| Crystal | Space group | Case | Method | Remark | Result |
|---|---|---|---|---|---|
| GaBPSb | P3m1 | - | LDA | - | lattice constant a 3.717 angstrom; lattice parameter c 6.224 angstrom; ρ 5.202 g/cm3; nearest-neighbor distance averaged over all atoms 2.135 angstrom; shortest Sb–neighbor distance in the first coordination shell 2.284 angstrom; maximum distance from Sb to its first-shell neighbors 2.284 angstrom |
| In3Ga3N4Sb2 | Cm | biaxial ε∥ = -1.5%, (100) plane | MACE-MPA-0 (machine-learned potential) | - | cell volume per atom 18.4 Å³ per atom |
| perovskite CsCdF3 | - | - | GGA-PBE | - | cell volume per atom 19.0 Å³ per atom |
| InGa2As3 | P3m1 | - | PET-OMat-S+D3(BJ) (machine-learned potential) | - | C44 26.97 GPa; ν_VRH 0.282; Vickers hardness predicted by an empirical model 4.650 GPa; longitudinal wave velocity of the polycrystalline aggregate 4.355 km s⁻¹; aggregate shear-wave velocity VS 2.401 km s⁻¹; Debye characteristic temperature from elastic data 273.1 K |
| LuSi2TaO8 | I-4m2 | - | PBE0@PBE | - | calculated Eg (direct) 6.537 eV |
| TaNbN2 | C2/m | +3% shear strain between [001] and [010] | PET-OMat-S (machine-learned potential) | - | elastic strain energy 4.205 meV per atom; shear stress 4.057 GPa |
| Ti2Pt2SSe7 | P3m1 | - | optB86b-vdW | - | average DOS within approximately ±0.4 eV of the Fermi level 0.338 states/eV per atom |
| L10 FePd | P4/mmm | - | r²SCAN | - | cell volume per atom 13.7 Å³ per atom |
| t-ZrO2 | - | uniaxial strain ∥ [110]: +3% | GLLB-SC | doubtful | reciprocal of the direction-averaged inverse hole effective mass 1.343 m₀ |
| ordered Ge0.25Si0.75O2 | C2/m | biaxial ε∥ = -3%, (100) plane | PBE0@PBE | - | calculated band gap Eg 7.04 eV |
| ordered InP0.5Sb0.5 | P-4m2 | - | LDA | - | enthalpy of formation -0.12 eV atom⁻¹ |
| In5P2As3 | R3m | - | GGA-PBEsol | - | enthalpy of formation -0.19 eV atom⁻¹ |
| Pb2AsTaO6 | Amm2 | - | GGA-PBEsol | - | enthalpy of formation -1.71 eV atom⁻¹ |
| MgMnO2 | P4/mmm | - | GGA-PBEsol | not the ground state | calculated band gap Eg 0.00 eV |
| Ga3As2Sb | I-4m2 | constrained to the Al3As2Sb lattice | B3LYP | - | calculated band gap Eg 1.02 eV |
| VNbSe4 | Cmmm | biaxial ε∥ = +2%, (001) plane | GGA-PBEsol | - | magnetic moment 0.10 μB per atom |